Simulation summary

Crystal & Space group & Case & Functional & Remark & Result \\
\hline
OH- and H-passivated Ge(100)-2×1 (one of each per dimer, OH lining one side of the row and H the other) & - & Hf atom (in C8H25HfN4; bonded to 4 N, and to 2 O of the surface) of reacted Hf(NMe2)4 (turned into C8H26HfN4O (with H2O from the slab, on Ge and O)), surface coverage 0.78 nm⁻² & r2SCAN on r2SCAN+rVV10 geometries & other products may be lower & Bader charge on Hf in the ground state 2.51 e; net Bader charge of the core-ionized hafnium atom, core-hole charge included 2.54 e; gain in QTAIM electron population of the adsorbate due to the core hole (exaggerates the charge transfer) 0.36 \\
hydroxylated monoclinic HfO2(-111), with 2.3 terminal OH and 2.3 bridging OH per nm² & - & Hf atom (in C9H23HfN3; bonded to 3 N, and to 2 O of the surface) of the adsorbed product of the step O-Hf(NEtMe)3* + O → O-Hf(NEtMe)2(NMeCHMe)* + OH (earlier: Hf(NEtMe)4 binds at O-H and loses NEtMe as HNEtMe), coverage 0.76 per nm² & r2SCAN on r2SCAN+rVV10 geometries & the product may have lower forms & Bader charge on Hf in the ground state 2.39 e; net Bader charge of the core-ionized hafnium atom, core-hole charge included 2.33 e; ground-state spin moment on the hafnium atom 0.14 μB; local spin moment m_s(Hf) with the core hole present 0.54 μB; gain in QTAIM electron population of the adsorbate due to the core hole (exaggerates the charge transfer) 0.34 \\
monoclinic ZrO2 & P21/c & Hf on Zr's site next to Mg on Zr's site, charge -2, atom: Hf with 7 O at 2.08 to 2.27 Å, part of the defect & r2SCAN & - & ground-state Bader charge of Hf 2.65 e \\
monoclinic-phase HfO₂(010) between two Pt(111) electrodes & - & Hf atom (bonded to 4 O at 1.97 to 2.08 Å, 1 Pt at 2.67 Å and 1 N at 2.74 Å; bonded to the added N; 2.5 Å into the monoclinic HfO2(010) from the electrode's outer plane) at interstitial N (1.2 Å outside the electrode's outer plane) in a stack & r2SCAN & one small model of the interface & Bader charge on Hf in the ground state 2.59 e; occupancy gain of the atom carrying the core hole (states within about ±1 eV of E_F) 0.16 \\
zircon-type hafnium silicate & - & V_O–V_O center, charge state -2 & r2SCAN & the vacancy's electrons may be shared out unevenly & Bader effective charge of an individual Hf atom at a distance of 1.3 Å from the defect center 2.02 e; q_Bader(Si) averaged over 2 atoms 2.0 Å from the defect center 1.69 e; q_Bader(O) averaged over 2 atoms 2.3 Å from the defect center -1.48 e; Bader effective charge of an individual O atom at a distance of 2.8 Å from the defect center -1.45 e; Bader effective charge of an individual Hf atom at a distance of 2.8 Å from the defect center 2.58 e; Bader effective charge of an individual O atom at a distance of 3.0 Å from the defect center -1.46 e \\
W (tungsten) & Im3̄m & vacancy-mediated migration of Hf, W-site substitutional–vacancy pair, vacancy also on the W site & r2SCAN & - & net atomic charge of Hf from Bader analysis, lowest-energy state 1.36 e; Hf magnetic moment in the lowest-energy configuration 0 μB; relaxation volume Ω_rel of the lowest-energy state -1.1 Å^3; minimum Hf-W distance in the ground state 2.76 angstrom \\
NbAl₃ (niobium trialuminide) & I4/mmm & vacancy-mediated migration of Hf, Al-site substitutional–vacancy pair, vacancy also on the Al site & r2SCAN & - & net atomic charge of Hf from Bader analysis, lowest-energy state 0.82 e; Hf magnetic moment in the lowest-energy configuration 0 μB; relaxation volume Ω_rel of the lowest-energy state 6.4 Å^3; minimum Hf-Nb distance in the ground state 2.79 angstrom; minimum Hf-Al distance in the ground state 2.86 angstrom \\
Hf_i in amorphous W₃₉Si₂₃N₃₈ & - & largest interstitial voids as initial sites, relaxed, arithmetic mean over sites & r2SCAN & a learned potential made the glass & Bader effective charge of Hf at the easiest hop's saddle, positive for electron loss 2.13 e; atomic volume of Hf from Bader analysis, saddle point of the easiest hop 12.4 Å^3; m_Hf at the transition state (TS) of the lowest-barrier hop 0 μB; d_NN(Hf) at the saddle point of the lowest-barrier hop 2.04 angstrom \\
monoclinic HfO₂(010) slab contacted on both sides by TiN(001), with a surplus of 7.5 O atoms nm⁻² & - & Hf atom (bonded to 7 O at 2.05 to 2.40 Å and 1 F at 2.69 Å; bonded to the added F; 3.2 Å into the monoclinic HfO2(010) from the electrode's outer plane) at interstitial F (0.6 Å outside the electrode's outer plane) in a stack & r2SCAN & one small model of the interface; includes a wider rearrangement of the stack; atoms move off their sites & Bader charge on Hf in the ground state 2.71 e; occupancy gain of the atom carrying the core hole (states within about ±1 eV of E_F) 0.08 \\
wurtzite aluminum nitride & - & Hf_Al–Nᵢ center, charge -2, atom: Hf with 5 N at 2.07 to 2.12 Å, part of the defect & r2SCAN & - & ground-state Bader charge of Hf 2.20 e \\
bixbyite indium oxide & - & Hf_In–Zn_In center, charge 0, on the In site with 6 O at 2.13 to 2.23 Å and the In site with 6 O at 2.18 Å, atom: Hf with 6 O at 2.03 to 2.19 Å, part of the defect & r2SCAN & - & ground-state Bader charge of Hf 2.63 e \\
Hf atom occupying an Mo site in amorphous MoN & - & averaged over the different sites & r2SCAN & a learned potential made the glass & Q_B(Hf) 2.01 e; volume assigned to hafnium by Bader partitioning of the charge density 11.2 Å^3; Hf magnetic moment 0 μB; d_min(Hf–X), X = any neighbouring atom 2.08 angstrom \\
α-cristobalite SiO₂(101) surface with 4.9 single silanol groups per nm² & - & Hf atom (in C6H17HfN2S; bonded to 2 N and S, and to 2 O of the surface) of the adsorbed product of the step O-Hf(NEtMe)3* + H2S → O-Hf(NEtMe)2(SH)* + HNEtMe (earlier: Hf(NEtMe)4 binds at O-H and loses NEtMe as HNEtMe), surface coverage 0.61 nm⁻² & r2SCAN on r2SCAN+rVV10 geometries & the product may have lower forms & Bader charge on Hf in the ground state 2.37 e; net Bader charge of the core-ionized hafnium atom, core-hole charge included 2.37 e; gain in QTAIM electron population of the adsorbate due to the core hole (exaggerates the charge transfer) 0.21 \\